Relaxed structures from a DFT study of an O vacancy near the interface of HfO2/SiO2 on Si(001)

They can include metastable forms and reference structures, such as a clean host or a free molecule. Learned potentials proposed many of the starting structures, and made any amorphous part.

A periodic cell (H8Hf66O259Si244, charge +1, net moment 1 μB), relaxed in HSE06:
577
Lattice="10.8885 10.8885 0 -10.8885 10.8885 0 1.0762 -0.3654 37.9438" pbc="T T T"
O -2.538 8.093 0.197
O -7.995 13.609 0.151
O 2.883 13.59 0.163
O -2.501 19.027 0.234
Si 2.021 7.033 0.349
Si -1.397 9.247 0.267
Si -6.833 14.748 0.292
Si 4.069 14.703 0.291
Si -1.358 20.184 0.283
Si 1.627 1.737 0.43
Si -6.744 9.396 0.438
Si 4.136 9.354 0.418
Si 2.055 17.943 0.389
Si -3.665 6.964 0.495
Si 1.647 12.569 0.458
Si -1.677 3.571 0.626
Si -3.36 12.69 0.596
Si 7.551 12.676 0.597
Si -3.587 17.869 0.588
Si -1.663 14.445 0.658
Si 0.274 8.133 1.544
Si -8.024 10.949 1.627
Si 2.88 10.905 1.644
Si 0.296 19.04 1.561
Si 3.046 5.461 1.716
Si -2.382 10.894 1.709
Si 8.527 10.907 1.74
Si 5.707 13.648 1.671
Si -5.187 13.686 1.672
Si 3.069 16.332 1.713
Si -2.556 5.38 1.802
Si -5.222 8.189 1.753
Si 5.672 8.186 1.758
Si 0.135 2.766 1.867
Si 0.148 13.621 1.877
Si -2.497 16.265 1.863
Si -1.076 6.786 2.995
Si -9.315 9.538 3.009
Si 1.557 9.512 3.006
Si -3.824 9.566 3.05
Si 4.312 12.246 2.992
Si -6.585 12.275 2.984
Si -1.034 17.688 3.03
Si 1.589 4.161 3.076
Si -6.513 6.79 3.126
Si 4.37 6.793 3.127
Si 7.071 9.568 3.058
Si 1.602 15.034 3.072
Si -1.065 1.297 3.209
Si -3.935 4.099 3.162
Si -1.079 12.16 3.198
Si -3.928 14.996 3.178
Si -2.51 2.706 4.443
Si 0.238 5.487 4.444
Si -7.939 8.183 4.388
Si -2.454 8.159 4.37
Si 2.942 8.178 4.391
Si -5.228 10.915 4.383
Si 5.669 10.906 4.398
Si -7.932 13.629 4.382
Si -2.508 13.584 4.441
Si 2.965 13.614 4.381
Si -2.446 19.049 4.38
Si -5.216 5.459 4.537
Si -10.595 10.833 4.503
Si 0.284 10.819 4.498
Si -5.219 16.354 4.543
Si 0.268 16.367 4.456
Si -1.129 4.09 5.776
Si 4.279 4.079 5.806
Si -3.803 6.83 5.801
Si 1.594 6.838 5.783
Si -6.57 9.541 5.759
Si -1.125 9.486 5.798
Si 4.314 9.535 5.763
Si -3.879 12.245 5.782
Si 7.015 12.249 5.786
Si -9.251 12.26 5.791
Si 1.633 12.25 5.783
Si -1.123 14.973 5.77
Si 4.282 14.962 5.803
Si -3.802 17.722 5.805
Si 1.611 17.73 5.789
Si -1.12 20.385 5.799
Si 0.24 2.725 7.131
Si 2.935 5.467 7.136
Si -5.198 8.187 7.134
Si 5.689 8.187 7.138
Si -2.498 10.878 7.112
Si 8.394 10.883 7.116
Si -5.225 13.613 7.137
Si 0.242 13.609 7.128
Si 5.666 13.613 7.14
Si 2.945 16.354 7.139
Si -2.471 5.446 7.163
Si 0.233 8.151 7.166
Si -7.907 10.902 7.157
Si 2.978 10.9 7.157
Si -2.468 16.331 7.159
Si 0.237 19.042 7.163
Si -1.146 1.36 8.474
Si -3.864 4.08 8.495
Si 1.584 4.111 8.488
Si -6.564 6.807 8.489
Si -1.121 6.803 8.535
Si 4.318 6.806 8.487
Si -9.291 9.527 8.493
Si -3.836 9.543 8.498
Si 1.595 9.525 8.494
Si 7.053 9.546 8.498
Si -1.147 12.245 8.469
Si -6.549 12.264 8.52
Si 4.338 12.264 8.518
Si -3.864 14.967 8.491
Si 1.586 14.999 8.483
Si -1.12 17.692 8.529
Si -2.518 2.705 9.85
Si 2.976 2.78 9.832
Si 0.192 10.864 9.822
Si 11.082 10.865 9.823
Si -2.518 13.591 9.845
Si 2.976 13.669 9.831
Si -5.215 5.443 9.858
Si 0.232 5.438 9.881
Si 5.671 5.441 9.854
Si -7.912 8.178 9.851
Si -2.499 8.174 9.873
Si 2.974 8.177 9.852
Si 8.39 8.174 9.87
Si -5.171 10.909 9.863
Si 5.717 10.91 9.863
Si 0.234 16.326 9.876
Si 1.584 1.376 11.066
Si 1.583 12.265 11.063
Si -1.183 4.083 11.188
Si -3.879 6.816 11.213
Si 1.605 6.819 11.21
Si 7.007 6.816 11.207
Si -6.512 9.533 11.189
Si 4.376 9.533 11.188
Si -1.183 14.971 11.182
Si 1.606 17.707 11.207
Si 4.336 4.103 11.262
Si -1.162 9.536 11.257
Si 9.727 9.536 11.255
Si -3.841 12.244 11.278
Si 7.047 12.245 11.279
Si 4.336 14.992 11.263
Si 0.192 2.651 12.421
Si -7.9 10.971 12.394
Si 2.988 10.971 12.391
Si 0.191 13.54 12.416
Si -2.53 5.463 12.563
Si 2.983 5.514 12.595
Si -5.189 8.181 12.622
Si 0.238 8.17 12.569
Si 5.699 8.179 12.62
Si -5.193 13.615 12.647
Si 5.695 13.616 12.648
Si -2.531 16.351 12.556
Si 2.983 16.403 12.594
Si 0.239 19.058 12.567
Si -2.54 10.847 12.687
Si 8.349 10.846 12.686
Si 1.545 4.042 13.693
Si -9.204 9.602 13.732
Si 1.685 9.604 13.73
Si 1.544 14.931 13.688
Si -1.142 6.816 13.921
Si -6.592 12.203 13.921
Si -1.086 12.212 13.91
Si 4.295 12.202 13.919
Si 9.802 12.21 13.912
Si -1.144 17.704 13.915
Si -3.861 4.126 14.009
Si -6.623 6.926 14.034
Si 4.267 6.924 14.034
Si -3.86 15.015 14.004
Si -3.87 9.48 14.139
Si 7.017 9.479 14.136
Si 2.631 13.406 15.046
Si 0.059 16.067 15.049
Si 0.576 0.184 15.146
Si 2.632 2.517 15.052
Si 0.059 5.177 15.053
Si 0.576 11.074 15.143
Si -2.15 2.97 15.166
Si -7.595 8.778 15.209
Si 3.293 8.777 15.206
Si -5.775 10.402 15.222
Si 5.112 10.401 15.22
Si -2.149 13.861 15.162
Si -5.022 5.771 15.295
Si 5.868 5.769 15.294
Si 8.25 7.845 15.445
Si -2.638 7.846 15.451
O 1.578 1.391 15.588
O 1.578 12.282 15.588
O -1.034 4.08 15.655
O -1.033 14.971 15.653
O -3.814 6.764 15.758
O 7.075 6.763 15.758
H 0.844 5.797 16.143
H 0.845 16.689 16.136
O 3.043 3.333 16.396
O 3.045 14.228 16.386
O 0.327 10.249 16.542
O -2.719 13.096 16.49
O 8.173 13.092 16.496
O 0.33 21.14 16.548
H -5.494 10.826 16.623
H 5.395 10.826 16.621
O 5.128 5.398 16.698
O 2.506 8.657 16.675
O 5.124 16.297 16.7
O 2.51 19.55 16.68
O -1.973 8.109 16.94
O -1.969 18.999 16.931
Si 1.297 9.366 17.514
Si 1.299 20.257 17.519
Si 2.577 3.396 17.939
Si 2.578 14.286 17.93
O -4.427 14.43 17.9
O 6.464 14.44 17.889
O -0.851 5.934 17.981
Si -3.033 13.616 17.985
Si 7.854 13.619 17.987
O -0.851 16.823 17.972
O 1.059 3.997 18.076
Si 5.305 4.648 18.104
O 1.06 14.886 18.067
Si 5.304 15.54 18.102
Si -1.094 7.522 18.178
O 0.344 8.259 18.209
Si -1.093 18.411 18.171
O 0.345 19.147 18.208
O -1.68 3.498 18.481
O 2.658 12.805 18.544
O -1.679 14.386 18.476
O 3.816 4.221 18.614
Si -0.398 4.512 18.629
O -8.235 12.805 18.561
O 3.816 15.109 18.61
Si -0.397 15.401 18.62
O -8.921 10.27 18.686
O 1.967 10.271 18.678
O -3.418 12.393 18.943
O 7.457 12.405 18.951
O -4.964 5.573 19.284
O 5.928 5.574 19.281
Si -8.838 11.663 19.507
Si 2.051 11.666 19.492
O -1.867 7.76 19.617
O -1.872 18.648 19.607
O 0.544 1.272 19.879
O 0.545 12.171 19.861
O -4.235 10.089 19.956
O 6.642 10.097 19.961
O -0.198 4.75 20.206
Si -3.366 11.447 20.232
Si 7.513 11.452 20.236
O -0.194 15.641 20.196
O -1.776 11.154 20.448
O 9.103 11.154 20.443
Si -4.545 5.196 20.799
O 2.91 11.508 20.847
Si -4.541 16.089 20.797
O -7.979 11.504 20.862
Si -0.52 1.041 21.042
Si -0.508 11.937 21.033
O -3.103 4.555 21.102
O -3.099 15.444 21.099
Si -1.716 7.997 21.214
Si -1.71 18.888 21.202
Hf -4.919 8.81 21.266
Hf 5.971 8.815 21.275
O -5.647 15.07 21.436
O 5.243 15.059 21.437
O -4.565 6.668 21.502
O 6.334 6.674 21.497
O -0.578 8.971 21.631
O -3.839 12.113 21.617
O 7.049 12.117 21.625
O -0.558 19.851 21.605
O 3.217 5.789 21.671
O 3.223 16.67 21.67
Hf -1.204 4.479 21.808
Hf -1.198 15.373 21.8
O -0.883 2.425 21.885
O -6.758 8.252 21.913
O 4.128 8.258 21.882
O -0.873 13.319 21.88
O -3.077 8.558 22.016
O 7.825 8.564 22.013
O -1.599 6.588 22.069
O 1.53 7.739 22.139
O -1.593 17.479 22.058
O 1.532 18.616 22.142
O 2.813 3.183 22.179
Si 3.854 4.399 22.196
O 2.808 14.066 22.169
Si 3.854 15.277 22.194
O 0.129 0.296 22.329
O 0.163 11.198 22.313
Si 2.988 7.221 22.364
Si 2.987 18.094 22.375
O -5.486 10.269 22.554
O 5.403 10.272 22.567
Hf -7.788 11.955 22.771
Hf 3.094 11.953 22.754
O 0.346 4.823 23.147
Hf 0.672 9.266 23.119
O 0.356 15.719 23.141
Hf 0.672 20.144 23.116
Hf -3.353 6.639 23.309
O -8.324 9.985 23.274
O 2.575 9.989 23.275
Hf -3.342 17.537 23.3
Hf -4.34 11.759 23.499
Hf 6.548 11.764 23.507
O 4.852 12.84 23.558
O -6.022 12.854 23.555
O 1.546 1.849 23.715
O 1.558 12.737 23.728
O -4.46 5.021 23.844
O -4.452 15.918 23.826
Hf -0.486 1.571 23.93
O 3.809 4.629 23.852
O -2.075 4.885 23.946
Hf -0.481 12.464 23.924
O 3.81 15.501 23.852
O -2.067 15.775 23.938
O 3.316 7.243 24.038
O 5.855 7.627 24.044
O -2.514 12.899 23.986
O 8.373 12.901 24.003
O 3.307 18.105 24.047
O -5.044 7.613 24.056
Hf -6.468 9.204 24.095
Hf 4.419 9.218 24.113
Hf 1.807 3.858 24.17
Hf 1.808 14.744 24.169
O 0.531 7.857 24.648
O 0.538 18.736 24.649
Hf -0.507 6.06 24.716
O -0.285 10.645 24.71
O 10.603 10.641 24.734
Hf -0.5 16.939 24.715
O -2.212 7.459 24.77
O -2.195 18.347 24.767
O -4.708 10.179 24.876
O 6.188 10.184 24.886
Hf 5.014 5.948 24.987
O -7.206 11.257 25.041
Hf -3.419 14.519 24.999
Hf 7.467 14.521 25.025
Hf 5 16.825 25.001
O 3.675 11.248 25.072
O 0.078 13.982 25.249
O 0.076 3.079 25.259
O 1.331 5.513 25.448
O -4.344 12.589 25.515
O 6.537 12.594 25.52
O 1.334 16.393 25.453
Hf -6.382 13.109 25.688
Hf 4.495 13.103 25.685
O 2.679 3.026 25.881
O 2.676 13.929 25.896
O -5.334 14.924 25.943
Hf 2.117 7.35 25.988
O -7.228 8.797 25.993
O 3.678 8.804 26.02
O 5.544 14.919 25.958
Hf 2.111 18.223 26
O -4.242 6.296 26.345
O 6.668 6.295 26.338
O 3.713 6.059 26.492
O -2.316 9.796 26.498
O 8.579 9.792 26.511
O 3.706 16.949 26.525
O -1.158 6.016 26.593
O -1.141 16.912 26.602
Hf -4.089 10.685 26.727
Hf 6.799 10.679 26.738
O 1.418 0.786 26.846
Hf -2.635 7.611 26.763
Hf 8.273 7.601 26.757
Hf 10.496 10.45 26.77
Hf -0.396 10.459 26.762
O -2.944 3.78 26.93
O 1.245 9.155 26.851
Hf -7.89 10.5 26.869
Hf 2.981 10.5 26.9
O 1.42 11.696 26.856
O -2.935 14.667 26.898
O 1.24 20.023 26.861
O -0.998 12.376 27.023
Hf 0.905 2.726 27.147
O 9.895 12.356 27.069
Hf 0.899 13.632 27.149
O -6.244 11.82 27.335
O 4.658 11.829 27.344
O 6.488 8.848 27.549
O -4.431 8.873 27.549
Hf -4.42 4.955 27.912
Hf -4.415 15.811 27.893
O 1.895 6.934 28.044
O -0.96 7.961 27.991
O -0.939 18.847 28.009
O 1.838 17.767 28.077
O -0.531 3.932 28.201
O 7.232 12.048 28.18
O -3.683 12.056 28.184
O -0.547 14.839 28.203
O 2.213 3.807 28.293
O 2.205 14.688 28.332
Hf -2.059 13.409 28.353
Hf 8.841 13.42 28.384
Hf 3.332 5.501 28.464
O -6.02 14.591 28.488
O 4.862 14.619 28.513
Hf 3.34 16.371 28.499
O -2.911 6.207 28.554
O -2.886 17.082 28.563
Hf -0.98 5.881 28.724
Hf -0.96 16.79 28.735
O 5.183 6.42 28.827
O -8.095 9.693 28.802
O -0.312 10.361 28.834
O -5.725 6.442 28.851
O 2.72 9.739 28.868
O 10.623 10.331 28.894
Hf 0.832 19.432 28.945
Hf 0.774 8.532 28.954
Hf -5.358 12.77 29.218
Hf 5.56 12.792 29.182
O 0.908 1.877 29.345
Hf 5.734 8.346 29.35
Hf -5.191 8.4 29.368
O 0.877 12.787 29.372
O 7.251 14.344 29.425
O -3.611 14.393 29.399
O 5.373 10.485 29.625
O -5.567 10.527 29.67
O -7.227 12.414 29.914
O 3.697 12.407 29.895
O 0.104 6.96 30.089
Hf 2.319 3.03 30.185
O -1.67 12.773 30.248
Hf 2.322 13.867 30.209
O 0.039 17.969 30.195
O 2.784 5.177 30.33
O 9.263 12.762 30.277
O -3.595 8.299 30.382
O 7.321 8.284 30.436
O 2.828 16.04 30.39
Hf -7.402 10.376 30.515
Hf 3.578 10.381 30.503
Hf -0.043 11.379 30.565
Hf 10.868 11.409 30.562
O -1.448 4.638 30.741
O -1.296 15.51 30.815
O -6.534 8.511 30.896
O 4.388 8.476 30.851
O 0.8 9.388 30.853
O 1.129 20.262 30.852
O -5.07 13.457 31.247
O 5.858 13.305 31.25
Hf -2.964 14.112 31.36
Hf 7.889 14.087 31.411
O 1.893 0.859 31.65
O 0.962 3.703 31.592
O 1.888 11.747 31.605
O 1.115 14.565 31.744
Si -0.401 4.498 31.946
Si -3.25 8.45 31.947
O 3.473 3.514 32.014
Si 7.408 8.37 32.018
O 3.561 14.28 32.036
Si -0.253 15.377 32.029
O -3.851 4.885 32.105
Hf 0.172 7.921 32.134
O 9.77 10.753 32.146
O -3.699 15.825 32.134
Hf 0.543 18.744 32.113
O -1.823 7.838 32.206
O -1.076 10.965 32.241
O 2.203 7.308 32.267
O 2.448 18.146 32.312
Hf 2.335 5.286 32.387
O -3.501 9.973 32.401
O 7.343 9.856 32.541
Si 4.827 13.421 32.511
Si -6.115 13.605 32.507
Hf 2.616 16.065 32.486
O -2.338 18.189 32.524
O 0.217 5.833 32.593
O 3.125 9.797 32.615
O 7.836 12.508 32.617
O -3.076 12.626 32.631
O 0.405 16.736 32.6
O -7.632 9.887 32.745
O 6.203 7.415 32.782
O -4.457 7.596 32.752
O 4.203 11.953 32.837
Hf 3.987 7.906 32.891
Si -2.511 11.158 32.947
O -6.685 12.124 32.888
O 4.717 16.829 32.918
Si 7.388 6.192 33.049
Hf -6.709 8.024 32.962
Si 8.403 11.055 32.952
Si 2.689 11.313 32.974
Si -8.145 11.409 33.019
O -1.153 3.567 33.078
Si -4.523 5.924 33.099
O -1.023 14.532 33.199
O -5.519 14.309 33.845
O 0.172 19.62 33.847
O 0.211 8.784 33.915
O 5.444 14.108 33.851
O 1.921 0.788 34.346
O 2.475 5.186 34.348
O 1.938 11.577 34.339
O 2.495 16.136 34.436
O -3.702 5.871 34.502
O 8.386 10.938 34.579
O -2.603 11.029 34.571
O -3.305 16.707 34.575
Si -0.904 3.435 34.741
O 3.552 7.504 34.765
Si -0.776 14.314 34.835
O 3.601 18.515 34.809
O 0.622 2.892 35.082
O 0.713 13.687 35.148
O -1.266 4.906 35.281
O -1.607 7.45 35.263
Si -0.122 8.149 35.349
O 3.539 13.308 35.346
O 8.801 13.39 35.272
O -2.039 13.456 35.32
O 3.487 2.555 35.353
Si 2.491 6.419 35.392
Si 5.155 13.589 35.389
Si -5.782 13.751 35.367
Si 2.581 17.395 35.443
O -1.467 18.352 35.404
Si -0.035 19.117 35.375
Si 1.964 1.971 35.47
Si -2.403 6.063 35.484
O 6.255 12.377 35.509
O -4.655 12.557 35.478
Si 2.016 12.726 35.492
O -0.965 15.788 35.469
O 1.004 7.019 35.606
Si 7.873 12.097 35.587
Si -3.055 12.207 35.581
Si -2.119 16.915 35.669
O 1.13 18.056 35.664
O -0.046 9.191 36.616
O 5.478 14.606 36.619
O -5.459 14.727 36.633
O -0.002 20.175 36.629
O 1.878 1.28 36.929
O 2.856 5.885 36.881
O 1.937 12.033 36.946
O 2.928 16.807 36.91
O -3.027 5.998 36.977
O -2.754 11.729 37.081
O 8.207 11.659 37.088
O -2.875 16.821 37.083
H -0.133 3.622 37.233
H -5.021 9.602 37.17
H 5.855 9.573 37.155
H -0.085 14.493 37.279
O -6.752 7.9 37.903
O 4.126 7.865 37.871
